When CH3OH on Ru(10-15) is calculated with optB88-vdW//rev-vdW-DF2 (remark: the same calculation in rev-vdW-DF2 missed its lab check on binding energies), the harmonic free energy of adsorption at 10 Pa (200 °C) is 0.14 eV, the harmonic free energy of adsorption at 10 Pa (300 °C) is 0.38 eV and the harmonic free energy of adsorption at 10 Pa (400 °C) is 0.61 eV.

When atomic H adsorbed on Al/Ni-terminated NiAl(110) precovered with 7.5 Al(CH3) per nm² (slab cell with a surface area of 0.94 nm²) is calculated with optB88-vdW//rev-vdW-DF2 (remark: the same calculation in rev-vdW-DF2 missed its lab check on clean surfaces), the formation energy (against H2(g)) is -0.03 eV and the change in adsorption energy from the clean surface (positive if weaker) is 0.22 eV.

When (cyclopentadienyl)tris(dimethylamido)hafnium adsorbed on a full inhibitor layer of acetic acid (bound by AcOH + OH* → C2H3O2* + H2O; 3.4 per nm²) on amorphous SiO2 with 4.1 OH/nm² (in-plane cell area 1.45 nm²) is calculated with transition-state theory on optB88-vdW//r2SCAN+rVV10 (remark: not checked against measurements; one patch of a glass that a learned potential made; the slab has a lower form; with estimated vibrations), the Arrhenius activation energy of molecular desorption (250 °C) is 0.91 eV, the log10 of the rate constant of molecular desorption in s⁻¹ (150 °C) is 8.2, the log10 of the rate constant of molecular desorption in s⁻¹ (250 °C) is 10.3 and the log10 of the rate constant of molecular desorption in s⁻¹ (350 °C) is 11.7.

When the gas-phase dissociation MoCp(allyl)(CO) → Mo(allyl)(CO) + Cp is calculated with B2GP-PLYP-D3(BJ)//ωB97X-D3(BJ) (remark: not checked against measurements; a ground state's spin is unsure; spin-contaminated), the bond dissociation energy at 0 K is 4.83 eV.

We ran r2SCAN meta-GGA on a nitrogen-for-oxygen substitution (N_O) in c-diindium trioxide (charge +2, C1 symmetry, atom: the defect's N, with 1 O and 3 In as neighbours) and found that its on-site force constant (stiffest axis, with all other atoms held) is 26.6 eV/Å², its on-site force constant (middle axis, with all other atoms held) is 8.30 eV/Å² and its on-site force constant (softest axis, with all other atoms held) is 8.03 eV/Å².

We ran LAK on r2SCAN geometries on an H atom (neighbours Zn at 1.60 Å (which has 3 O), In at 1.96 Å (4 O); nearest O at 2.56 and 2.58 Å) at interstitial H (charge -1; as H on metal; nearest metals Zn at 1.6 Å, In at 2.0 Å, Zn at 2.5 Å, Zn at 2.5 Å and Ga at 3.0 Å) in amorphous form of InGaZnO4 (remark: such values missed their lab check, which had only other elements; a learned potential made the glass; usually not the lowest form at this charge) and found that its quadrupole coupling C_Q of ²H is 0.055 MHz and its field-gradient asymmetry η is 0.62.

We ran scalar-relativistic LDA on a single gas-phase pair of neutral Mn and Ba atoms (lowest-energy electronic solution found, head-on encounter, energy as E_CM) (remark: not checked against measurements) and found that its distance of closest approach (at 1000 eV) is 0.618 Å and its distance of closest approach (at 3000 eV) is 0.4447 Å.

We ran scalar-relativistic MP2 on a single gas-phase pair of neutral Hf and Au atoms (lowest-energy electronic solution found, head-on encounter, energy as E_CM) (remark: not checked against measurements; lacks spin-orbit coupling, which matters here; less sure, as one determinant describes the pair poorly) and found that its distance of closest approach (at 30 eV) is 1.481 Å.

When HfGa [Pbcm, No. 57] (r2SCAN-relaxed structure, c < b < a) is calculated with HSE06 + Boltzmann transport with a constant relaxation time (remark: the same calculation in r2SCAN missed its lab check on Hall coefficients for a constant mean free path; so anisotropic that a polycrystal's value can lie far from the mean), the ordinary weak-field Hall coefficient at 295 K (negative if electron-like) (field along a) is -6.25 ×10⁻¹⁰ m³/C, the ordinary weak-field Hall coefficient at 295 K (negative if electron-like) (field along b) is 4.20 ×10⁻¹⁰ m³/C, the ordinary weak-field Hall coefficient at 295 K (negative if electron-like) (field along c) is -5.87 ×10⁻¹⁰ m³/C and the ordinary weak-field Hall coefficient at 295 K (negative if electron-like) (averaged over directions) is -2.64 ×10⁻¹⁰ m³/C.

We ran r2SCAN + a Boltzmann size-effect model on L12 ScRh3 ((110) single crystal, in-plane transport perpendicular to [001], fully diffuse surface scattering (p = 0)) (remark: not checked against measurements; its bulk resistivity comes from a calculation that missed its lab check) and found that its square-wire resistivity at 295 K (5 nm wide) is 29.1 μΩ cm, its square-wire resistivity at 295 K (10 nm wide) is 21.6 μΩ cm and its square-wire resistivity at 295 K (20 nm wide) is 17.8 μΩ cm.

We ran r2SCAN meta-GGA on a freestanding 0.4 nm thick membrane with (100) surface orientation, made of aluminium [Fm-3m, No. 225] (2-atomic-layer-thick film) and found that its density of states at the Fermi level is 0.464 states/(eV atom).

When the reaction NiCp2(g) + SiH3CH3(g) → NiSi(s) + 11/5 CpH(g) + 7/5 H2(g) is calculated with rev-vdW-DF2 (remark: this method missed its lab check, putting depositions too far uphill), the electronic reaction energy is -1.17 eV, the reaction free energy with each gas at 1 bar (200 °C) is -2.10 eV, the reaction free energy with each gas at 1 bar (300 °C) is -2.28 eV and the reaction free energy with each gas at 1 bar (400 °C) is -2.45 eV.

When gas-phase dissociative attachment (e + RuH2(PF3)3 → PF3 + RuH2(PF3)2⁻) is calculated with ωB97M-V//ωB97X-D3(BJ) (remark: not checked against measurements), the thermochemical threshold energy at 0 K is -0.26 eV.

When the reaction PH3(g) → PH2* + H* (dissociative adsorption; PH2 goes to the Si atom and H to the C atom) at the two atoms of one dimer (bare Si and bare C) on bare Si(001)-2×1 surface (in-plane supercell area 2.36 nm²) is calculated with r2SCAN+rVV10 (remark: the adsorbed state is at another site), the zero-point correction to the activation barrier (from the adsorbed state) is -0.08 eV and the zero-point correction to the adsorption energy before reaction is 0.09 eV.

We ran B2GP-PLYP-D3(BJ)//ωB97X-D3(BJ) on the gas-phase dissociative ionization e⁻ + GaMe(OH)2 → Ga(OH)2 + CH3⁺ + 2 e⁻ (remark: not checked against measurements) and found that its thermochemical threshold energy at 0 K is 12.98 eV.

When CH3CH* + O* → CH2CH* + OH* on Cu(111) is calculated with harmonic transition-state theory on rev-vdW-DF2 (remark: this method missed its lab check on barriers), the log10 of the forward rate constant in s⁻¹ (200 °C, per site at unit coverages) is 7.1, the log10 of the forward rate constant in s⁻¹ (300 °C, per site at unit coverages) is 8.0, the log10 of the forward rate constant in s⁻¹ (400 °C, per site at unit coverages) is 8.7 and the log10 of the backward rate constant in s⁻¹ (300 °C, per site at unit coverages) is 4.1.

When the reaction [C6H5O]* + MoCl5 → Cl* + [C6H5O]MoCl4* at a full inhibitor layer of phenol (bound by phenol → C6H5O* + ½ H2; 2.6 per nm²) on bare molybdenum(110) (in-plane cell area 1.54 nm²) is calculated with rev-vdW-DF2//r2SCAN+rVV10 (remark: not checked against measurements; the adsorbed precursor is ionized, so this holds only at about one per cell), the activation barrier (from the adsorbed state) is 0.86 eV.

We ran PBEsol on rescaled r2SCAN geometries on a free-standing 1.06 nm diameter [100] nanowire of Ag [Fm-3m] (21 atoms per repeat) and found that its density of states at the Fermi level is 0.305 states/(eV atom).

We ran r2SCAN meta-GGA on an O atom (bonded to 3 In and 1 Ga; 2.89 Å from the defect) at interstitial H (charge -1; as H on metal; nearest metals In at 1.8 Å, In at 2.2 Å, In at 2.5 Å, In at 3.0 Å and In at 3.2 Å) in amorphous In-Ga oxide (In:Ga = 2:1) (remark: such values missed their lab check; a learned potential made the glass; usually not the lowest form at this charge; includes a lasting rearrangement of the glass) and found that its quadrupole coupling C_Q of ¹⁷O is 4.47 MHz and its field-gradient asymmetry η is 0.15.

We ran ωB97M-V//PBE0-D3(BJ) on the gas-phase reaction IrCl4 → IrCl3 + Cl (remark: not checked against measurements; a ground state's spin is unsure) and found that its bond dissociation enthalpy at 298 K is 212.7 kJ/mol, its Gibbs energy of reaction at 298 K and 1 bar is 171 kJ/mol, its Gibbs energy of reaction at 500 K and 1 bar is 142 kJ/mol and its Gibbs energy of reaction at 700 K and 1 bar is 114 kJ/mol.

When the dissociation of cyclo[CH(CH3)CH2CH2CH2CH2]* into cyclo[C(CH3)CH2CH2CH2CH2]* and H* on the Si-terminated PtSi(011) surface (axes b < a < c) is calculated with harmonic transition-state theory on RPBE//rev-vdW-DF2 (remark: further bonds break past the saddle; the reactant is unbound in this method, so this means little), the log10 of the forward rate constant in s⁻¹ (200 °C) is 3.6, the log10 of the forward rate constant in s⁻¹ (300 °C) is 5.1 and the log10 of the forward rate constant in s⁻¹ (400 °C) is 6.2.

We ran HSE06 hybrid DFT on an As atom (bonded to 4 Ga at 2.45 to 2.46 Å; 7.0 Å into the GaAs from the interface) in a stack of HfO2/GaAs(110) (remark: one small model of the interface) and found that its intrinsic-atomic-orbital (IAO) charge of As (ground state) is -0.08 e.

We ran PBEsol ΔSCF on r2SCAN+rVV10 geometries on an N atom (in C4H12NSi; bonded to 2 C and Si; accepting an H bond from O) of the adsorbed product of the step O-H* + SiMe2(NMe2)2 → O-SiMe2(NMe2)* + HNMe2 on hydroxylated α-Al2O3 (0001) facet with bridge-bonded OH at a surface concentration of 15.3/nm² (at a coverage of 0.73/nm²) (remark: not checked against measurements; the product may have lower forms) and found that its core-level N 1s binding-energy shift (relative to N bonded to 2 C and Si in gaseous SiMe2(NMe2)2) is -0.71 eV.

When HfO2:Co (3.12 cat%) in the monoclinic P21/c phase with compensating V_O on 1.56% of sites (fully relaxed, single Hf31CoO63 SQS) is calculated with r2SCAN meta-GGA, the mean static permittivity (at fixed strain) is 17.4, the lowest principal static permittivity (at fixed strain) is 14.6, the middle principal static permittivity (at fixed strain) is 18.2 and the highest principal static permittivity (at fixed strain) is 19.5.

When aqueous [Ni(C6H12NO4)(H2O)2]⁺ (octahedral, triplet, ligand bound by 2 alcohol OH, 1 amine N and 1 carboxyl O, protonated at coordinated alcohol O ×2; ligand, in any protonation state: bicinate) is calculated with B3LYP-D4/C-PCM with no outer waters, the highest harmonic wavenumber is 3832 cm-1.

When a layer of adsorbed SiF on Si-terminated TiSi(210) (lattice parameters b < c < a) (slab cell with a surface area of 0.97 nm²) is calculated with rev-vdW-DF2, the work function (1.0 per nm²) is 4.72 eV, the mean Bader charge per adsorbate (1.0 per nm²) is -0.42 e, the work function (6.2 per nm²) is 6.15 eV, the mean Bader charge per adsorbate (6.2 per nm²) is -0.23 e, the work function (8.2 per nm²) is 6.37 eV and the mean Bader charge per adsorbate (8.2 per nm²) is -0.21 e.

We ran PBEsol on HSE06 geometries on the magnesium–hydrogen complex (Mg_Hf–H_i) in monoclinic hafnium(IV) oxide [P21/c, No. 14] (charge 0, spin 1/2, about C1 symmetry, nucleus: O with 1 H at 1.69 Å, 2 Hf at 2.06 to 2.10 Å and 1 Mg at 2.11 Å, 2.7 Å from the atom with the most spin) (remark: this charge is never the stable one) and found that its isotropic ¹⁷O hyperfine coupling a is -5.93 MHz, its axial ¹⁷O hyperfine coupling b (A∥ = a + 2b) is -7.45 MHz, its quadrupole coupling eQVzz/h of ¹⁷O is 1.16 MHz and its net spin on the atom (in its Voronoi cell) is 0.046 electrons.

When Si(111) with one H on every top Si atom after H→Cl exchange of 2.6 per nm² (1.15 nm² slab cell) is calculated with r2SCAN+rVV10 (remark: this method missed its lab check on level shifts), the shift of the vacuum level from the unmodified surface (against the potential deep in the slab) is 0.57 eV.

When the surface reaction Ti(NH3)Br2(ads) → Ti(HBr)(NH2)Br(ads) on TiN(100) with N/Ti termination is calculated with r2SCAN+rVV10//rev-vdW-DF2 (remark: this method puts whole depositions too far uphill), the reaction energy (each species adsorbed separately) is 1.50 eV.

We ran RPBE//rev-vdW-DF2 on SiCl2SiCl3 adsorbed on the Si-terminated Mo3Si(110) surface (remark: the same calculation in rev-vdW-DF2 missed its lab check) and found that its formation energy (against HCl(g), SiH4(g) and H2(g)) is -3.68 eV.

We ran DLPNO-CCSD(T)/CBS//B3LYP-D4 plus ωB97M-V/SMD solvation on the cleavage of the Si-N bond in Si(NH2)F2-N(SiH3)2 (a Si3N4 model cluster) by aqueous F⁻ (3 extra explicit H2O, [etchant] = 1 M, associative pathway) (remark: this method missed its lab check; the change with temperature is unreliable; probably overstates the barrier, as another protonated group would leave first; ωB97M-V's Si-N barriers are far below those from measured etch rates) and found that its log10 of the Eyring rate per bond in s⁻¹ (80 °C, 1 mol/L of etchant) is 1.4.

We ran detailed balance with unit sticking on r2SCAN+rVV10//rev-vdW-DF2 on RuF5 adsorbed on Ru/Si-terminated CsCl-type RuSi(110) (remark: the same calculation in rev-vdW-DF2 missed its lab check on binding energies; some starts fell apart, so it may be short-lived) and found that its log10 of the desorption rate constant in s⁻¹ (200 °C) is -31.6, its log10 of the desorption rate constant in s⁻¹ (300 °C) is -23.4 and its log10 of the desorption rate constant in s⁻¹ (400 °C) is -17.6.